According to ωB97M-V/SMD//B3LYP-D4 with no outer waters, [Ru(NH3)3(OH)(H2O)2]+ in water (S = 0 state in an octahedral environment) has a lowest Wiberg bond order from Ru to ammonia of 0.36, a highest Wiberg bond order from Ru to ammonia of 0.42, a WBI(Ru–OH) of 0.42 and a Ru–OH2 Wiberg bond index of 0.22.
At the ωB97M-V/SMD//B3LYP-D4 with no outer waters level, the dication [Ru(NH3)3(OH)(H2O)2]²⁺ in water (oct., spin mult. 2) shows a lowest Wiberg bond order from Ru to ammonia of 0.40, a highest Wiberg bond order from Ru to ammonia of 0.47, a WBI(Ru–OH) of 0.77, a WBI_min(Ru–OH2) of 0.26 and a largest Ru–water Wiberg bond order of 0.27.